{"compound": "Al3MoO6", "space_group": "R-3", "method": "r2SCAN+U", "largest atomic moment [μB]": 1.58, "magnetisation [T]": 0.00, "lead of parallel spins over the best other order [meV per magnetic atom]": -679}